Computed values

Cr at the coincidence interface of Cu(111) with N-terminated WC-type TaN(0001), one solute atom per 0.66 nm², matched at 4:3 surface cells, rotated by 30°, TaN strained by -0.6% and -0.6% | PBEsol (remark: not checked against measurements; an idealized interface, with no sites tried inside the TaN; the two sides sheared, so it depends on the coverage) | segregation energy at the most stable site, relative to a substitutional site in bulk Cu (negative = favorable segregation) -1.56 eV